Calculated properties

Calculations on a (112̄0) slab of Zn₂CaSrSi₂ (P3̄m1, No. 164) (thickness t = 8.4 Å) with GGA-PBEsol (remark: doubtful: this method may have relaxed the cell to another structure than the given one) yield a vacuum work function of 3.40 eV.